Simulation summary

We ran HSE06 (relaxed in HSE06) on an interstitial O2 molecule in amorphous In-Ga-Zn oxide (In:Ga:Zn = 4:1:1) (at a site beside a void where it rests at charge 0 as a triplet O2 molecule, with O bonded to no metal, and O bonded to In at 2.48 Å) (remark: a learned potential made the glass; not checked against measurements, and a related check on crystals missed; one site in one model; includes a lasting rearrangement of the glass) and found that its effective two-electron correlation energy (U_eff) is 0.33 eV.
We ran DD-PBE0 on oxygen interstitial (O_i) in a-In-Ga-Zn-O with In:Ga:Zn = 5:1:6 (at a site where it rests at charge 0 as a peroxide ion, with O bonded to Zn at 2.05 Å, Zn at 2.16 Å, In at 2.22 Å, and O bonded to Zn at 1.94 Å, Zn at 2.24 Å, In at 2.32 Å, Zn at 2.46 Å) (remark: a learned potential made the glass; not checked against measurements, and a related check on crystals missed; a single hole may be bound too weakly; one site in one model) and found that its effective two-electron correlation energy (U_eff) is -1.01 eV.
We ran r2SCAN on V_O near the SiO2/4H-SiC(11-20) interface (layer: amorphous SiO2, distance from interface 1: 2.0 Å, bonded atoms: 2 Si) (remark: one site in one model; the carrier is trapped on other atoms nearby; the same calculation in HSE06 missed its lab check) and found that its defect effective U parameter centered on charge state 0 is 2.88 eV.
When O at an interstitial site in amorphous In-Ga oxide (In:Ga = 1:1 at. ratio) (at a site where it rests at charge 0 as a peroxide ion, with O bonded to Ga at 1.97 Å, In at 2.23 Å, In at 2.53 Å, and O bonded to Ga at 1.85 Å, In at 2.34 Å) is calculated with HSE06 (remark: a learned potential made the glass; not checked against measurements, and a related check on crystals missed; a single hole may be bound too weakly; one site in one model), the effective two-electron correlation energy (U_eff) is -1.29 eV.
When N on O's site in amorphous In-Ga-Zn oxide (In:Ga:Zn = 2:1:2) (at an O site originally bonded to Ga at 1.90 Å, In at 2.04 Å, In at 2.11 Å) is calculated with DD-PBE0 (remark: a learned potential made the glass; not checked against measurements, and a related check on crystals missed; a single hole may be bound too weakly; one site in one model), the effective two-electron correlation energy (U_eff) is -0.54 eV.
When an interstitial O2 molecule in amorphous In-Ga-Zn oxide (In:Ga:Zn = 10:1:1) (adjacent to a void, where the charge 0 state is a triplet O2 molecule with no metal bound to either O) is calculated with HSE06 (remark: a learned potential made the glass; not checked against measurements, and a related check on crystals missed; one site in one model; includes a lasting rearrangement of the glass), the effective two-electron correlation energy (U_eff) is 0.35 eV.
We ran DD-PBE0 on interstitial O in amorphous In2O3 (at a site where it rests at charge 0 as a peroxide ion, with O bonded to In at 2.17 Å, In at 2.46 Å, In at 2.46 Å, and O bonded to In at 2.12 Å, In at 2.22 Å) (remark: a learned potential made the glass; not checked against measurements, and a related check on crystals missed; a single hole may be bound too weakly; one site in one model; includes a lasting rearrangement of the glass) and found that its effective two-electron correlation energy (U_eff) is -0.88 eV.
When near-interfacial V_O in an amorphous Al2O3/SiO2 bilayer, both layers amorphous (layer: amorphous SiO2, distance from interface 2: 4.5 Å, bonded atoms: 2 Si) is calculated with HSE06 (remark: one site in one model; not converged with the cell's size; this method missed its lab check), the defect effective U parameter centered on charge state +1 is -0.10 eV.
We ran HSE06 on an N vacancy near the heterointerface of Al0.25Ga0.75N grown pseudomorphically on GaN(0001) (depth 6.2 Å in GaN, interface 2 = N-polar (000-1) GaN meeting Al0.25Ga0.75N, 4 Ga nearest neighbours) (remark: one site in one model; this method missed its lab check) and found that its defect effective U parameter centered on charge state +2 is -0.09 eV, its defect effective U parameter centered on charge state +1 is 2.70 eV and its defect effective U parameter centered on charge state 0 is 0.07 eV.
When an interstitial O2 molecule in amorphous In-Ga-Zn oxide (In:Ga:Zn = 1:1:2) (site: beside a void, form at q = 0: triplet O2, metal bonds: none on the first O, Zn at 2.46 Å on the second O) is calculated with DD-PBE0 (remark: a learned potential made the glass; not checked against measurements, and a related check on crystals missed; one site in one model), the effective two-electron correlation energy (U_eff) is 0.05 eV.
When interstitial oxygen in amorphous InGaZnO4 quenched at 3 K/ps (site with a peroxide configuration at q = 0, O–Zn = 2.05 Å and O–In = 2.24, 2.26 Å on one O, O–In = 2.13, 2.17 Å on the other) is calculated with HSE06 (relaxed in HSE06) (remark: a learned potential made the glass; not checked against measurements, and a related check on crystals missed; one site in one model; includes a lasting rearrangement of the glass), the effective two-electron correlation energy (U_eff) is -1.04 eV.
We ran HISS on oxygen interstitial (O_i) in a-In-Ga-Zn-O with In:Ga:Zn = 1:4:1 (at a site where it rests at charge 0 as a peroxide ion, with O bonded to Ga at 1.85 Å, and O bonded to Ga at 1.87 Å, Ga at 2.26 Å) (remark: a learned potential made the glass; not checked against measurements, and a related check on crystals missed; a single hole may be bound too weakly; one site in one model; includes a lasting rearrangement of the glass; a lower form of another sort isn't counted) and found that its effective two-electron correlation energy (U_eff) is -1.28 eV.
When near-interfacial V_O in an amorphous Al2O3/InGaZn4O7 bilayer, both layers amorphous (a-Al2O3 side, 0.4 Å from interface 2, local coordination 2 Al + 1 In) is calculated with r2SCAN (remark: one site in one model; a nearby site is lower; a lower state of another sort isn't counted; includes a wider rearrangement of the stack; not converged with the cell's size; an unsure charge correction; a lower structure may be missing; the same calculation in HSE06 missed its lab check), the defect effective U parameter centered on charge state +1 is -1.24 eV.
When a Si dangling bond (backed by three O) near the interface of SiO2 on Si(110) (model 2) (3.5 Å into the amorphous SiO2 from interface 1) is calculated with HSE06 (remark: one site in one model; not converged with the cell's size; this method missed its lab check), the defect effective U parameter centered on charge state 0 is 1.27 eV.
When N_O in amorphous In-Ga oxide (In:Ga = 2:1) (O site originally coordinated by two Ga at 1.87 and 1.89 Å and two In at 2.41 and 2.47 Å) is calculated with HISS (remark: a learned potential made the glass; not checked against measurements, and a related check on crystals missed; a single hole may be bound too weakly; one site in one model; a lower form of another sort isn't counted), the effective two-electron correlation energy (U_eff) is -0.47 eV.
When oxygen interstitial (O_i) in a-In-Ga-Zn-O with In:Ga:Zn = 3:2:1 (at a site where it rests at charge 0 as a peroxide ion, with O bonded to Ga at 1.91 Å, In at 2.16 Å, and O bonded to Zn at 1.98 Å, Ga at 2.01 Å) is calculated with HISS (remark: a learned potential made the glass; not checked against measurements, and a related check on crystals missed; a single hole may be bound too weakly; one site in one model), the effective two-electron correlation energy (U_eff) is -1.42 eV.
We ran TASK on H_i near the amorphous SiO2/amorphous InGaZnO4 interface, model 2 (distance to interface 2 = 0.4 Å, in a-SiO2, CN(O) = 1 at q = +1, CN(Zn) = 1 at q = -1) (remark: one site in one model; the H stays a proton, with its electrons on the stack's own atoms; its depth differs with its charge; the same calculation in HSE06 missed its lab check) and found that its defect effective U parameter centered on charge state 0 is -2.59 eV.
We ran HISS on a V_Si defect in the near-interface region of SiO2-on-Si0.75Ge0.25(001) with Si0.75Ge0.25 pseudomorphically strained to Si (2.0 Å inside the Si0.75Ge0.25 layer from interface no. 2, 4-fold Si coordination) (remark: one site in one model; a nearby site is lower; a lower state of another sort isn't counted; the defect moves or rebonds away from this site; includes a wider rearrangement of the stack; the carrier is trapped on other atoms nearby; not converged with the cell's size; the same calculation in HSE06 missed its lab check) and found that its defect effective U parameter centered on charge state +1 is -1.13 eV and its defect effective U parameter centered on charge state 0 is 2.79 eV.
We ran TASK on near-interfacial oxygen vacancy in the HfO2/Si(001) system (depth 3.8 Å in a-HfO2 from interface 1, top Si(001) face/HfO2, site bound to 4 Hf) (remark: one site in one model; not converged with the cell's size; a lower structure may be missing; the same calculation in HSE06 missed its lab check) and found that its defect effective U parameter centered on charge state +1 is -0.34 eV.
We ran HSE06 on N_O in amorphous In-Zn oxide (In:Zn = 1:5) (O site originally coordinated by four Zn atoms at 1.94, 1.94, 2.03 and 2.14 Å) (remark: a learned potential made the glass; not checked against measurements, and a related check on crystals missed; a single hole may be bound too weakly; one site in one model) and found that its effective two-electron correlation energy (U_eff) is 0.06 eV.
When interstitial H atom in the vicinity of the a-ZrO2/a-SiO2 interface (distance to interface 1 = 0.8 Å, in a-SiO2, CN(O) = 1 at q = +1, CN(Zr) = 1 at q = -1) is calculated with r2SCAN (remark: one site in one model; includes a wider rearrangement of the stack; the H stays a proton, with its electrons on the stack's own atoms; not converged with the cell's size; its depth differs with its charge; the same calculation in HSE06 missed its lab check), the defect effective U parameter centered on charge state 0 is -1.79 eV.
We ran HSE06 on interstitial H atom in the vicinity of the a-HfO2/a-InGa3Zn2O8 interface (amorphous InGa3Zn2O8 layer, 4.9 Å away from interface 1, bonded to 1 oxygen when the charge is +1, and to 1 gallium and 1 zinc when it is -1) (remark: one site in one model; a charge may be bound only by the small cell; its depth differs with its charge; this method missed its lab check) and found that its defect effective U parameter centered on charge state 0 is -4.56 eV.
When interstitial O atom in the vicinity of the a-HfO2/a-InGaZnO4 interface (1.8 Å into the amorphous HfO2 from interface 1, bonded to 3 Hf at charge +2, bonded to 1 Ga + 2 Hf + 1 In at charge -2) is calculated with HISS (remark: one site in one model; the defect moves or rebonds away from this site; the same calculation in HSE06 missed its lab check), the defect effective U parameter centered on charge state 0 is 1.76 eV.
When N on O's site in amorphous In-Ga oxide (In:Ga = 3:1) (at an O site originally bonded to Ga at 2.01 Å, In at 2.07 Å, In at 2.08 Å, In at 2.28 Å) is calculated with r2SCAN (remark: a learned potential made the glass; not checked against measurements, and a related check on crystals missed; a single hole may be bound too weakly; one site in one model), the effective two-electron correlation energy (U_eff) is -0.46 eV.
We ran HSE06 on oxygen interstitial (O_i) in a-In-Ga-Zn-O with In:Ga:Zn = 2:1:3 (peroxide dumbbell when relaxed at charge 0, O–In 2.09/2.19 Å at one end, O–In 2.20 Å and O–Zn 2.24 Å at the other) (remark: a learned potential made the glass; not checked against measurements, and a related check on crystals missed; a single hole may be bound too weakly; one site in one model) and found that its effective two-electron correlation energy (U_eff) is -0.32 eV.
We ran r2SCAN on interstitial O in amorphous Ga-Zn oxide (Ga:Zn = 2:1) (at a site where it rests at charge 0 as a peroxide ion, with O bonded to Ga at 1.92 Å, Zn at 1.96 Å, and O bonded to Ga at 1.87 Å) (remark: a learned potential made the glass; not checked against measurements, and a related check on crystals missed; a single hole may be bound too weakly; one site in one model; a lower form of another sort isn't counted; the holes would rather be in the valence band) and found that its effective two-electron correlation energy (U_eff) is -0.03 eV.
We ran HSE06 on the N_O defect in a-In-Ga-Zn-O with a cation ratio of In:Ga:Zn = 1:3:2 (O site, originally CN = 3 with r(O–Ga) = 1.85, 1.87, 1.89 Å) (remark: a learned potential made the glass; not checked against measurements, and a related check on crystals missed; a single hole may be bound too weakly; one site in one model) and found that its effective two-electron correlation energy (U_eff) is -0.04 eV.
When an N vacancy near the Si3N4/polar-Al0.25Ga0.75N interfaces (4.0 Å into amorphous Si3N4 from interface 2 (N face, (000-1), of Al0.25Ga0.75N), site bonded to 3 Si) is calculated with HSE06 (remark: one site in one model; this method missed its lab check), the defect effective U parameter centered on charge state +1 is 2.47 eV.
When an interface-adjacent O vacancy in the Al2O3/In0.5Ga0.5As(001) heterostructure with a cation-terminated In0.5Ga0.5As surface (0.8 Å into the amorphous Al2O3 from interface 2, the lower cation-terminated (001) face of In0.5Ga0.5As against Al2O3, at a site bonded to 1 Al + 1 Ga + 1 In) is calculated with TASK (remark: one site in one model; includes a wider rearrangement of the stack; a lower structure may be missing; the same calculation in HSE06 missed its lab check), the defect effective U parameter centered on charge state +1 is -0.54 eV.
When the N_O defect in a-In-Ga-Zn-O with a cation ratio of In:Ga:Zn = 2:3:1 (O site originally coordinated by two Ga at 1.94 and 2.06 Å and two In at 2.23 and 2.37 Å) is calculated with HISS (remark: a learned potential made the glass; not checked against measurements, and a related check on crystals missed; a single hole may be bound too weakly; one site in one model), the effective two-electron correlation energy (U_eff) is -0.87 eV.
When near-interfacial nitrogen vacancy in the Si4O5N2/Si(001) system (layer: amorphous Si4O5N2, distance from interface 2: 3.7 Å, bonded atoms: 3 Si) is calculated with HSE06 (remark: one site in one model; the defect moves or rebonds away from this site; this method missed its lab check), the defect effective U parameter centered on charge state 0 is -1.05 eV.
When interstitial H near the interface of GeO2 on Ge(001) (6.3 Å into the Ge from interface 1, bonded to 2 Ge at charge +1, bonded to 1 Ge at charge -1) is calculated with r2SCAN (remark: one site in one model; its depth differs with its charge; the same calculation in HSE06 missed its lab check), the defect effective U parameter centered on charge state 0 is -0.25 eV.